We ran DFT (r2SCAN) on ScB3O6 (space group #5) and found that its formation energy is -2.88 eV/atom.
We ran DFT (r2SCAN) on Sr2AgIn3 (space group #156) and found that its width of the hyperbolic range of photon energy is 0.00 eV, its chroma C* is 8, its lightness L* is 84, its redness a* is -4, its yellowness b* is 7 and its least plasma energy over polarisations is 3.59 eV.
When CuMg2InSe4 (space group #82) is calculated with DFT (r2SCAN), the magnetic moment is 0.00 μB/atom.
When GaSiO3 (space group #15) is calculated with r2SCANh, the magnetic moment is 0.00 μB/atom.